First-principles data

- MoSeTe, 2D sheet: PBE (remark: doubtful: the cell and its end members may not have kept one structure) mixing energy relative to isostructural MoTe2 and MoSe2 sheets 10.69 meV atom⁻¹